Calculations on tris(acetylacetonato)ruthenium adsorbed on amorphous HfO2 with 6.7 OH/nm² (2.39 nm² cell) with optB88-vdW//r2SCAN+rVV10 (remark: not checked against measurements; one patch of a glass that a learned potential made) yield a molecular adsorption energy (negative if bound) of -1.68 eV.